Calculated properties

Al2Mn3B2 [Cmmm] (no spin) was studied in PBEsol, where its density of electronic states g(E) within roughly 0.4 eV on either side of the Fermi level equals 0.885 states/eV per atom and its ΔE vs. FM start equals 51.60 meV per Mn atom. Ga4Cu4Pd4Ti2ZrHf [I-42m] (at 5 GPa) was studied in PBEsol, where its density of electronic states g(E) within roughly 0.4 eV on either side of the Fermi level equals 0.416 states/eV per atom. Within LDA, GaZnCu2Te4 [Ama2] is found to have a density of electronic states g(E) within roughly 0.4 eV on either side of the Fermi level of 0.332 states/eV per atom. Within OFR2, TaMo3Se7Te [P3m1] is found to have a density of electronic states g(E) within roughly 0.4 eV on either side of the Fermi level of 0.257 states/eV per atom. Within PBEsol, VNa2S2F [C2/m] (at 16 GPa) is found to have a density of electronic states g(E) within roughly 0.4 eV on either side of the Fermi level of 0.299 states/eV per atom and a largest atomic spin magnetic moment of 0.375 μ_B. Fe5BGe2 [I4/mcm] (+2% biaxial strain in the (100) plane) was studied in r2SCAN, where its density of electronic states g(E) within roughly 0.4 eV on either side of the Fermi level equals 0.627 states/eV per atom, its DOS spin polarization near E_F equals -47.18 %, its largest atomic spin magnetic moment equals 2.571 μ_B, its strain energy equals 6.210 meV per atom and its mean in-plane stress σ_∥ (positive = tensile) equals 4.456 GPa. Within HSE12s, Zn2Ag2Pb3P4 [P-3m1] is found to have a density of electronic states g(E) within roughly 0.4 eV on either side of the Fermi level of 0.113 states/eV per atom. TaNb5N6 [Amm2] was studied in optB88-vdW, where its density of electronic states g(E) within roughly 0.4 eV on either side of the Fermi level equals 0.149 states/eV per atom.